r2SCAN+rVV10 run on TlSb(CO3)2 [#15] finished: energy above hull = 37 meV/atom, cohesive energy = 5.09 eV/atom, density = 5.14 g/cm³, formation energy with spin-orbit coupling = -1.303 eV/atom
DFT (r2SCAN) run on La2Ir3Si [#166] finished: permittivity at 633 nm (ε1) = -0.68, permittivity at 633 nm (ε2) = 22
r2SCAN+rVV10 run on Ba3LaYS6 [#167] finished: mean electron mass = 1.20 m_e
DFT (r2SCAN) run on Li6HgSn [#166] finished: permittivity at 633 nm (ε1) = -8.8, permittivity at 633 nm (ε2) = 7.1
DFT (r2SCAN) run on Sc2TaWC4 [#10] finished: reflectance (450 nm) = 41 %, reflectance (550 nm) = 45 %, reflectance (633 nm) = 46 %, reflectance (650 nm) = 46 %
DFT (r2SCAN) run on YScNiCu [#216] finished: plasma frequency = 5.30 eV, rms Fermi velocity = 5.19 ×10⁵ m/s, resistivity times mean free path = 9.41 ×10⁻¹⁶ Ω m²
r2SCAN+rVV10 run on Sc3I7Br [P3m1] finished: energy of formation = -1.45 eV/atom
r2SCAN with spin–orbit coupling run on CsCuS [#62] finished: r2SCAN gap with the coupling = 1.64 eV
r2SCAN+rVV10 run on Se2Br2 (selenium(I) bromide) [#41] finished: hole mass (along c) = 0.95 m_e, hole mass (along a) = 1.4 m_e, hole mass (along b) = 8.1 m_e
DFT (r2SCAN) run on Sc6CrSb2 [#189] finished: elastic constant (C11) = 136 GPa, elastic constant (C12) = 42.1 GPa, elastic constant (C13) = 41.6 GPa, elastic constant (C33) = 106 GPa, elastic constant (C44) = 53.5 GPa
DFT (r2SCAN) run on La3YNi8 [#160] finished: volume = 16.0 Å³/atom
r2SCAN+rVV10 run on C3H5N7O5 [#4] finished: electrons per atom (filled shells, N 2p) = 3.0, band centre from the valence band top (filled shells, N 2p) = -5.04 eV
DFT (r2SCAN) run on BaLa2(Te3O8)(TeO3)2 [#15] finished: electron density of states mass = 4.8 m_e, effective density of conduction states at 300 K = 2.7e+20 per cm³, distance to the next conduction band = 0.00 eV, hole mass = 2.7 m_e, hole density of states mass = 2.9 m_e, effective density of valence states at 300 K = 1.3e+20 per cm³
DFT (r2SCAN) run on Li3Cu3Ta2S8 [I222] finished: energy of formation = -1.02 eV/atom
DFT (r2SCAN) run on Ti2Pt3Cu2 [#12] finished: energy of formation = -0.69 eV/atom
DFT (r2SCAN) run on LaY4Cu5 [#123] finished: elastic constant (C11) = 114 GPa, elastic constant (C12) = 48.2 GPa, elastic constant (C13) = 48.6 GPa, elastic constant (C33) = 119 GPa, elastic constant (C44) = 31.1 GPa, elastic constant (C66) = 36.2 GPa
DFT (r2SCAN) run on Hf3Mo2Au [#123] finished: permittivity at 633 nm (ε1) = -3.2, permittivity at 633 nm (ε2) = 14
r2SCAN+rVV10 run on AgBi [P21/m] finished: elastic constant (C46) = -0.6 GPa
r2SCAN+rVV10 run on K4BeBi2 [#166] finished: mean Bader basin volume (K) = 27.1 Å³, mean Bader basin volume (Be) = 8.4 Å³, mean Bader basin volume (Bi) = 81.2 Å³
hybrid DFT (HSE06) run on BaAg2SnSe2S2 [#5] finished: computed least direct gap = 1.54 eV, computed band gap with spin-orbit coupling = 1.12 eV, computed least direct gap with spin-orbit coupling = 1.54 eV
r2SCAN+U run on YCrF5 [#14] finished: Curie temperature = 0.64 K, mean field temperature = 9.6 K, Curie Weiss temperature = 9.6 K, magnon bandwidth = 2.5 meV
DFT (r2SCAN) run on Zn2Al2Sn [I4/mmm] finished: electrons per atom (filled shells, Sn 5p) = 2.7, band centre from the Fermi level (filled shells, Sn 5p) = -3.21 eV
DFT (r2SCAN) run on Co3Ni3Si2 [R3m] finished: resistivity times mean free path along worst axis = 9.80 ×10⁻¹⁶ Ω m², spin polarisation of current = 76 %
r2SCAN with spin–orbit coupling run on La6Ga11NbO28 [#5] finished: valence spin splitting = 27 meV, valence spin splitting coefficient α = 0.13 eV Å, conduction spin splitting = 0.00 meV
DFT (r2SCAN) run on Nb3Ru5B2 [P4/mbm] finished: resistivity times mean free path along worst axis = 87.8 ×10⁻¹⁶ Ω m²
DFT (r2SCAN) run on La2BiNF [I-4m2] finished: mean interband ε2 from 800 to 2500 nm = 1.1
DFT (r2SCAN) run on MgTi2CrIr2Al2 [P-4m2] finished: field gradient Vzz (Al) = -0.74 ×10²¹ V/m², field gradient's asymmetry (Al) = 0.83, quadrupole coupling size (Al) = 2.64 MHz, highest NQR line (Al) = 0.717 MHz
r2SCAN+U run on ErCu(TeO3)2Cl [#14] finished: nearest neighbours (Te–O) = 1.87 Å, nearest neighbours (Cu–O) = 1.91 Å, nearest neighbours (Er–O) = 2.28 Å, nearest neighbours (Cu–Cl) = 2.67 Å
DFT (r2SCAN) run on HfTiZn17 [R3m] finished: log moment slope with log volume = 7.57, hydrostatic bulk modulus = 104 GPa
DFT (r2SCAN) run on YRh2In5 [#71] finished: energy of formation = -0.46 eV/atom
DFT (r2SCAN) run on Rb2Li2SiO4 [#2] finished: elastic constant (C24) = -2.9 GPa, elastic constant (C25) = -0.8 GPa, elastic constant (C26) = -2.5 GPa, elastic constant (C34) = 3.0 GPa, elastic constant (C35) = 6.0 GPa, elastic constant (C36) = -0.2 GPa
DFT (r2SCAN) run on FeGa2Se4 [#82] finished: electrons per atom (filled shells, Fe 3d) = 6.4, band centre from the valence band top (filled shells, Fe 3d) = -3.13 eV, electrons per atom (filled shells, Ga 4s) = 1.0, band centre from the valence band top (filled shells, Ga 4s) = -7.80 eV, electrons per atom (filled shells, Ga 4p) = 1.7, electrons per atom (filled shells, Se 4p) = 4.6